Simulation summary

Task: estimate the PBE+D3(BJ) result for BaCaMgTeO6 [F-43m].
Answer: hole mass (harmonic mean over directions) 1.120 m_e

Q: What does PBE give for ordered Sn0.25Si0.75O2 [#71] (-3% biaxial strain in the (001) plane, other dimensions held)?
A: The hole mass (harmonic mean over directions) is 1.394 m_e, the energy relative to the unstrained cell is 42.67 meV/atom and the mean in-plane stress, positive in tension is -26.11 GPa.

Task: estimate the PBEsol result for SnCd2SiO6 [#146] (remark: doubtful).
Answer: hole mass (harmonic mean over directions) 2.540 m_e

Task: estimate the PBE result for Cd6ZnS7 [I-4m2] (-2% biaxial strain in the (110) plane).
Answer: hole mass (harmonic mean over directions) 0.331 m_e

Q: What does PBEsol give for ordered GeSe0.5Te0.5 [#8] (+1% biaxial strain in the (010) plane)?
A: The hole mass (harmonic mean over directions) is 0.088 m_e, the energy relative to the unstrained cell is 1.316 meV/atom and the mean in-plane stress, positive in tension is 0.933 GPa.

Task: estimate the PBEsol result for AlBN2 [Pmc21] (+3% uniaxial strain along [100], other dimensions held) (remark: doubtful).
Answer: hole mass (harmonic mean over directions) 0.996 m_e

Q: What does PBE give for cubic double perovskite AlSr2SbO6 (remark: doubtful)?
A: The hole mass (harmonic mean over directions) is 0.953 m_e.

Q: What does LDA give for ordered Mg0.5Zn0.5O [#8]?
A: The hole mass (harmonic mean over directions) is 0.859 m_e.

Q: What does MS2 give for ordered PbSe0.5Te0.5 [#6] (remark: doubtful)?
A: The hole mass (harmonic mean over directions) is 0.105 m_e.

Q: What does GFN1-xTB (tight binding) give for ordered Ge0.2Si0.8C [#82]?
A: The hole mass (harmonic mean over directions) is 0.702 m_e, the shear modulus (Hill average) is 132.0 GPa, the Young's modulus (Hill average) is 323.5 GPa, the elastic constant C11 is 346.6 GPa and the elastic constant C12 is 107.0 GPa.

Q: What does PBEsol give for Ti2ZrBa3O9 [#35] (+0.8% biaxial strain in the (100) plane) (remark: doubtful)?
A: The hole mass (harmonic mean over directions) is 1.198 m_e.

Q: What does mBJ give for Zn3CaS4 [#38] (remark: doubtful)?
A: The hole mass (harmonic mean over directions) is 0.814 m_e.

Q: What does GLLB-SC give for HgMgCa2N2I2 [#35] (remark: doubtful)?
A: The hole mass (harmonic mean over directions) is 2.359 m_e.

Q: What does r2SCAN give for indium niobate [#115]?
A: The hole mass (harmonic mean over directions) is 1.528 m_e.

Task: estimate the LDA result for Al2ScYN4 [#25] (-1% biaxial strain in the (001) plane).
Answer: hole mass (harmonic mean over directions) 0.425 m_e

Q: What does LDA give for AlB7N8 [Cm] (at 1 GPa) (remark: doubtful)?
A: The hole mass (harmonic mean over directions) is 1.069 m_e.

Task: estimate the PBEsol result for beta-quartz silica (+2.4% shear strain between [0001] and [11-20]) (remark: doubtful).
Answer: hole mass (harmonic mean over directions) 2.362 m_e

Q: What does LDA give for LiAlS2 [R-3m]?
A: The hole mass (harmonic mean over directions) is 0.633 m_e, the shear modulus (Hill average) is 52.10 GPa, the Young's modulus (Hill average) is 125.5 GPa, the elastic constant C11 is 177.9 GPa and the elastic constant C12 is 42.26 GPa.

Q: What does PBE+D3(BJ) give for GeSbSe [#52] (remark: doubtful)?
A: The hole mass (harmonic mean over directions) is 0.410 m_e.

Q: What does revPBE give for ordered Hf0.5Ti0.5O2 [#115] (remark: doubtful)?
A: The hole mass (harmonic mean over directions) is 1.270 m_e.

Q: What does WC give for TiZr2HfO8 [#8]?
A: The hole mass (harmonic mean over directions) is 3.106 m_e.

Task: estimate the PBE result for InCuCs2Br6 [#139].
Answer: hole mass (harmonic mean over directions) 1.037 m_e

Task: estimate the MS2 result for ordered Ga0.75Al0.25As [#25] (+1% biaxial strain in the (100) plane).
Answer: hole mass (harmonic mean over directions) 0.153 m_e

Q: What does PBEsol give for a sheet of W3S5Se (+2.25% uniaxial strain along a shortest lattice vector, other dimensions held) (remark: doubtful)?
A: The hole mass (harmonic mean over directions) is 0.405 m_e.